DFT results

1. Si–O bond scission in Si(CH3)F2–OSiH3 (low-k SiCOH cluster model) by HF together with H3O⁺ in water, extra explicit H2O: 3, etchant: 1 mol/L, preassociated, mechanism: associative: ωB97M-V/SMD//B3LYP-D4 (remark: this method missed its lab check) free energy of activation ΔG_act (25 °C, max. rise from reactants or any prior minimum) 63.3 kJ/mol, log10 of the Eyring rate constant per bond (s⁻¹) at 25 °C and 1 M preassociated etchant 1.7
2. HF2⁻-mediated Ta–O bond scission in the Ta2O5 model cluster TaO(OH)2-OTaO(OH)2 in water, 4 additional explicit waters, etchant concentration 1 mol L⁻¹, via initial coordination of the entering ligand to the metal, not the lowest route located: ωB97M-V/C-PCM//B3LYP-D4 (remark: this method missed its lab check; rough, as a constrained structure stands in for a saddle; the metal has fewer neighbors than in many solids, so may react far more easily than its film; the metal may hold too few waters; ωB97M-V's barriers on metals are below measured ones; forms with a further bridge, which can be much lower, were left out) free energy of activation ΔG_act (25 °C, max. rise from reactants or any prior minimum) 84.4 kJ/mol
3. OH⁻-mediated In–As bond scission in the InAs model cluster In(OH)2(H2O)-AsH2 in water, 1 further explicit water, etchant at 1 mol/L, an alternative to the lowest path found, hydrolysis: ωB97M-V/C-PCM//B3LYP-D4 (remark: this method missed its lab check; the metal has fewer neighbors than in many solids, so may react far more easily than its film; the metal may hold too few waters; with so few waters the barrier may be far off; ωB97M-V's barriers on metals are below measured ones) free energy of activation ΔG_act (25 °C, max. rise from reactants or any prior minimum) 112.1 kJ/mol
4. the aqueous oxidation of the Si-Si bond of SiH2(SiH3)-SiH3 (a cluster model of silicon) by HO2⁻, 1 further explicit water, etchant at 1 mol/L, an alternative to the lowest path found, multistep oxidation: PBE0-D3(BJ)/SMD//B3LYP-D4 (remark: this method missed its lab check; with so few waters the barrier may be far off) free energy of activation ΔG_act (25 °C, max. rise from reactants or any prior minimum) 36.8 kJ/mol
5. reaction in water in which HF, acting with H3PO4, cleaves the Si–O bond of a Si(OSiH3)2(OH)-OH cluster used to model SiO2, extra explicit H2O: 3, etchant: 1 mol/L, preassociated, mechanism: associative: ωB97M-V/SMD//B3LYP-D4 (remark: this method missed its lab check) free energy of activation ΔG_act (25 °C, max. rise from reactants or any prior minimum) 59.5 kJ/mol, log10 of the Eyring rate constant per bond (s⁻¹) at 25 °C and 1 M preassociated etchant 2.4
6. the aqueous cleavage of the Al-O bond of Al(OH)2(H2O)-OAl(OH)2(H2O) (a cluster model of Al2O3) by HO2⁻ (keeping its O-O bond), 3 further explicit waters, etchant at 1 mol/L, a path on which the metal first binds the new group: ωB97M-V/C-PCM//B3LYP-D4 (remark: this method missed its lab check; the metal has fewer neighbors than in many solids, so may react far more easily than its film; the metal may hold too few waters; ωB97M-V's barriers on metals are below measured ones; forms with a further bridge, which can be much lower, were left out) free energy of activation ΔG_act (25 °C, max. rise from reactants or any prior minimum) 42.6 kJ/mol, log10 of the pseudo-first-order Eyring rate constant per bond in s⁻¹ at 25 °C and 1 mol/L etchant 5.3
7. acid hydrolysis of the Ge–Si bond in the SiGe cluster model Ge(OH)3-SiH3 by aqueous H3O⁺, microsolvated by 3 extra waters, 1 mol/L etchant, direct reaction without forming an adduct, not the most favorable path found: r²SCAN-D4/SMD//B3LYP-D4 (remark: this method missed its lab check; probably too high, as the hydronium must stay beside the bond; ωB97M-V's barriers for Ge and SiGe are far above those from measured etch rates) free energy of activation ΔG_act (25 °C, max. rise from reactants or any prior minimum) 208.4 kJ/mol
8. SiH(GeH3)2-H cluster modelling SiGe, with its Si-H bond oxidized by H2O2 + F⁻ in aqueous solution, extra explicit H2O: 3, etchant: 1 M and preassociated, oxidation: multistep: ωB97M-V/SMD//B3LYP-D4 (remark: this method missed its lab check) free energy of activation ΔG_act (25 °C, max. rise from reactants or any prior minimum) 132.0 kJ/mol, log10 of the Eyring rate constant per bond (s⁻¹) at 25 °C and 1 M preassociated etchant -10.3
9. the aqueous cleavage of the Zr-O bond of ZrF3-OSi(OH)3 (a cluster model of a silicate of Zr) by HF with H3O⁺, 3 further explicit waters, etchant at 1 mol/L, its parts already together, an alternative to the lowest path found, a path on which the metal first binds the new group: LC-ωPBE-D3(BJ)/SMD//B3LYP-D4 (remark: this method missed its lab check; the metal has fewer neighbors than in many solids, so may react far more easily than its film; the metal may hold too few waters; ωB97M-V's barriers on metals are below measured ones; forms with a further bridge, which can be much lower, were left out) free energy of activation ΔG_act (25 °C, max. rise from reactants or any prior minimum) 37.4 kJ/mol
10. the aqueous cleavage of the Si-C bond of Si(OH)2F-CH3 (a cluster model of a low-k organosilicate) by two HF, 3 further explicit waters, etchant at 1 mol/L, its parts already together, an alternative to the lowest path found, associative path: ωB97M-V/SMD//B3LYP-D4 (remark: this method missed its lab check) free energy of activation ΔG_act (25 °C, max. rise from reactants or any prior minimum) 153.1 kJ/mol
11. aqueous oxidation of the Si-H bond of SiH-H on an edge of a ten-atom cage cut from silicon and capped with H, as on a (100) face (a cluster model of silicon) by H2O2 with F⁻, extra explicit H2O: 3, etchant: 1 M and preassociated, oxidation: multistep: ωB97M-V/SMD//B3LYP-D4 (remark: this method missed its lab check) free energy of activation ΔG_act (25 °C, max. rise from reactants or any prior minimum) 126.6 kJ/mol, log10 of the Eyring rate constant per bond (s⁻¹) at 25 °C and 1 M preassociated etchant -9.4
12. aqueous scission of the Si-Si bond in SiF2-Si by HF together with H3O⁺ on the edge of a 10-atom silicon cage terminated with H, a cluster model of Si (100), extra explicit H2O: 3, etchant: 1 mol/L, preassociated, mechanism: associative: PBE0-D3(BJ)/SMD//B3LYP-D4 (remark: this method missed its lab check; B3LYP-D4 and ωB97M-V disagree, so the saddle may be misplaced) free energy of activation ΔG_act (25 °C, max. rise from reactants or any prior minimum) 105.2 kJ/mol, log10 of the Eyring rate constant per bond (s⁻¹) at 25 °C and 1 M preassociated etchant -5.6